{"formula": "CuAl2 (copper dialuminide)", "sg": "I4/mcm, #140", "case": "stoichiometric composition", "xc": "PBEsol + transition-state theory with r2SCAN vibrations", "remark": "the same calculation in r2SCAN missed its lab check on diffusion in compounds; a lower path may exist", "activation energy for net-transport (non-tracer) diffusion of Cu in the basal plane at 300 °C [eV]": 2.26, "log10 D of Cu (D in cm²/s, net transport, not tracer) at 100 °C, perpendicular to the c axis": -30.4, "log10 D of Cu (D in cm²/s, net transport, not tracer) at 300 °C, perpendicular to the c axis": -19.8, "log10 D of Cu (D in cm²/s, net transport, not tracer) at 400 °C, perpendicular to the c axis": -16.8}
{"formula": "an isolated pair of neutral Ne and Os atoms", "case": "lowest electronic state found", "xc": "scalar-relativistic r2SCAN", "HOMO energy at 0.6 Å [eV]": -5.36, "HOMO energy at 0.7 Å [eV]": -4.83, "HOMO energy at 0.8 Å [eV]": -4.43, "HOMO energy at 0.9 Å [eV]": -3.83, "HOMO energy at 1 Å [eV]": -3.41, "HOMO energy at 1.1 Å [eV]": -3.78}